First-principles data

compound  symmetry  system  functional  remark  enthalpy of formation [eV atom⁻¹]  lab value
Ba2 Bi1 Nb1 O6  P4/mmm  -  DFT-PBEsol  doubtful: it includes the strain energy of another functional's geometry  -2.43  -
cubic SRO  -  -  DFT-PBE  doubtful: it includes the strain energy of another functional's geometry  -1.76  -
Cd1 Ge4 Ni3 S8  Pm  -  PW91  doubtful: it includes the strain energy of another functional's geometry  -0.26  -
B1 C3 Co1 Sc3  Cm  -  DFT-PBE  -  -0.48  -
Si6 Ta2 Ti1  C222  -  DFT-PBE  -  -0.52  -
C4 Ta3 Zr1  C2/m  -  PET-OMat-S (machine-learned potential)  -  -0.73  -
As1 Sb1 Se1 Te2  -  2D sheet  DFT (LDA)  -  -0.07  -
CuMnO2F2  P21/c  -  PBE+U  -  -1.74  -
O6 Pb1 Sr1 Ti2  P4/mmm  -  DFT-PBE  doubtful: it includes the strain energy of another functional's geometry  -2.68  -
Ag1 Mo1  Cmmm  -  DFT (LDA)  -  0.44  -
cubic perovskite AlBiO3  Pm-3m  -  MACE-MPA-0 (machine-learned potential)  -  -2.16  -
C1 Sn3  Pmn2₁  -  DFT-PBE  doubtful: it includes the strain energy of another functional's geometry  0.60  -
C1 O8 Si2 Sn1  P-4m2  -  DFT-PBEsol  -  -1.75  -
Co2GeSi  P4/mmm  -  DFT-PBE  -  -0.18  -
manganese dioxide (MnO₂)  I4₁/amd  -  DFT-PBE  not the ground state  -1.61  MnO2 (TiO2 type): formation enthalpy = -520 kJ/mol
BiPF10  P-1  -  PBE+D3  doubtful: it includes the strain energy of another functional's geometry  -2.13  -